Simulation summary

Within r2SCAN, TiCrAg (space group P4/nmm) is found to have a C_abs/V of a small sphere in water (400–700 nm) of 14 μm²/μm³ and a C_abs/V of a small sphere in water (700–1350 nm) of 3.8 μm²/μm³.
Within r2SCAN, Mn2CoSi (space group Pmmm) is found to have a C_abs/V of a small sphere in water (400–700 nm) of 10 μm²/μm³ and a C_abs/V of a small sphere in water (700–1350 nm) of 4.7 μm²/μm³.
rubidium monophosphide (space group Pnma) was studied in r²SCAN+rVV10, where its C_abs/V of a small sphere in water (400–700 nm) equals 13 μm²/μm³ and its C_abs/V of a small sphere in water (700–1350 nm) equals 6.5 μm²/μm³.
Within r2SCAN, Ca2MgAu4Sn3 (space group P-4m2) is found to have a C_abs/V of a small sphere in water (400–700 nm) of 19 μm²/μm³ and a C_abs/V of a small sphere in water (700–1350 nm) of 7.3 μm²/μm³.
Within r2SCAN, NbCoAl2 (space group P4/mmm) is found to have a C_abs/V of a small sphere in water (400–700 nm) of 14 μm²/μm³ and a C_abs/V of a small sphere in water (700–1350 nm) of 5.8 μm²/μm³.
Within r²SCAN+rVV10, SrNiBi2 (space group C2/m) is found to have a C_abs/V of a small sphere in water (400–700 nm) of 28 μm²/μm³ and a C_abs/V of a small sphere in water (700–1350 nm) of 4.9 μm²/μm³.
Within r2SCAN, Y2CuSn4 (space group Amm2) is found to have a C_abs/V of a small sphere in water (400–700 nm) of 13 μm²/μm³ and a C_abs/V of a small sphere in water (700–1350 nm) of 4.6 μm²/μm³.
K3Mg20In14 (space group Pm-3m) was studied in r2SCAN, where its C_abs/V of a small sphere in water (400–700 nm) equals 8.7 μm²/μm³ and its C_abs/V of a small sphere in water (700–1350 nm) equals 3.4 μm²/μm³.
Pd4PtCu7 (space group P-3m1) was studied in r2SCAN, where its C_abs/V of a small sphere in water (400–700 nm) equals 20 μm²/μm³ and its C_abs/V of a small sphere in water (700–1350 nm) equals 3.6 μm²/μm³.
Within r2SCAN, Sc3RhGa5 (space group P-62m) is found to have a C_abs/V of a small sphere in water (400–700 nm) of 12 μm²/μm³ and a C_abs/V of a small sphere in water (700–1350 nm) of 5.6 μm²/μm³.
Within r2SCAN, WCr4Ga (space group F-43m) is found to have a C_abs/V of a small sphere in water (400–700 nm) of 8.9 μm²/μm³ and a C_abs/V of a small sphere in water (700–1350 nm) of 2.1 μm²/μm³.
Within r2SCAN, Sc5Pt4Sn (space group P4/mmm) is found to have a C_abs/V of a small sphere in water (400–700 nm) of 26 μm²/μm³ and a C_abs/V of a small sphere in water (700–1350 nm) of 5.7 μm²/μm³.